## (010)-oriented orthorhombic Y<sub>3</sub>Co<sub>2</sub>Ge<sub>3</sub> surface (#63), terminated by 2 Y, with 2 Ge beneath
r²SCAN results
vertical relaxation of surface yttrium (negative towards the centre of the slab): -0.12 Å

## (011)-oriented orthorhombic ZrTa<sub>2</sub>C<sub>3</sub> surface (#71), terminated by half a plane of Zr, with C beneath
r²SCAN results
vertical relaxation of surface zirconium (negative towards the centre of the slab): -0.10 Å

## (11-20)-oriented Chevrel-phase YbMo<sub>6</sub>S<sub>8</sub> surface, terminated by half a plane of S, with half a plane of S and Mo beneath
r²SCAN results
vertical relaxation of surface sulfur (negative towards the centre of the slab): 0.09 Å

## (001)-oriented tetragonal InAlP<sub>2</sub> surface (#115), terminated by half a plane of In, with P beneath
r²SCAN results
vertical relaxation of surface indium (negative towards the centre of the slab): -1.10 Å

## La2Ti2O7 (Cmc21), (010) surface, ending in O over LaO
r²SCAN results
vertical relaxation of surface oxygen (negative towards the centre of the slab): -0.07 Å

## (001)-oriented tetragonal Ir<sub>4</sub>PtAl<sub>5</sub> surface (#123), terminated by half a plane of Pt, with Al beneath
r²SCAN results
vertical relaxation of surface platinum (negative towards the centre of the slab): -0.23 Å

## (011)-oriented orthorhombic Ta<sub>3</sub>Mo<sub>5</sub> surface (#71), terminated by half a plane of Ta, with Mo, Mo, Ta, Mo and Ta beneath
r²SCAN results
vertical relaxation of surface tantalum (negative towards the centre of the slab): -0.21 Å

## (001)-oriented tetragonal Ti<sub>4</sub>O<sub>5</sub> surface (#87), Ti<sub>4</sub>O<sub>5</sub>-terminated, with Ti<sub>4</sub>O<sub>5</sub> beneath
r²SCAN results
vertical relaxation of surface titanium (negative towards the centre of the slab): -0.15 Å
vertical relaxation of surface oxygen (negative towards the centre of the slab): 0.10 Å

## Fe3Ga4 (C2/m), (001) surface, ending in 2 Ga over Fe
r²SCAN results
vertical relaxation of surface gallium (negative towards the centre of the slab): -0.04 Å

## (10-10)-oriented anti-CdI2-type Ta<sub>2</sub>C surface, Ta-terminated, with C beneath
r²SCAN results
vertical relaxation of surface tantalum (negative towards the centre of the slab): -0.23 Å

## 6H-SiC (P63mc), (10-10) surface, ending in SiC over SiC
r²SCAN results
vertical relaxation of surface silicon (negative towards the centre of the slab): -0.22 Å

## (112)-oriented tetragonal SmCoIn<sub>5</sub> surface (#123), terminated by 2 In, with SmCoIn beneath
r²SCAN results
vertical relaxation of surface indium (negative towards the centre of the slab): 0.13 Å

## (10-1)-oriented monoclinic BiAsTe<sub>3</sub> surface (#11), terminated by 2 Te, with As beneath
r²SCAN+rVV10 results
vertical relaxation of surface tellurium (negative towards the centre of the slab): 0.03 Å

## (100)-oriented monoclinic CsSO<sub>3</sub>F surface (#14), F-terminated, with O beneath
r²SCAN results
vertical relaxation of surface fluorine (negative towards the centre of the slab): 0.02 Å

## (10-10)-oriented C14 NbMn<sub>2</sub> surface, Mn-terminated, with 2 Nb beneath
r²SCAN results
vertical relaxation of surface manganese (negative towards the centre of the slab): 0.12 Å

## Ba2CaPt7B2 (R-3m), (0001) surface, ending in half a plane of Pt over Ba
r²SCAN results
vertical relaxation of surface platinum (negative towards the centre of the slab): -0.22 Å